Computed values

crystal & symmetry & theory & net magnetic moment μ [μ_B/atom] \\
\hline
B27-titanium monoboride & - & DFT (PBE) & 0.00 \\
La$_{3}$Ni & Pnma & revPBE & 0.00 \\